Computed values

Formula, System, Functional, Result
gaseous Si(NMe2)2(OEt), name: bis(dimethylamido)(ethoxo)silicon, ωB97X-D3(BJ), highest sum of Hirshfeld atomic spin populations over one dimethylamido ligand 0.13; spin population on the ethoxido ligand from Hirshfeld analysis 0.10
gaseous Si(NMe2)2(OiPr), name: bis(dimethylamido)(isopropoxo)silicon, ωB97X-D3(BJ), highest sum of Hirshfeld atomic spin populations over one dimethylamido ligand 0.13; net spin on the OCH(CH₃)₂ ligand by Hirshfeld partitioning 0.10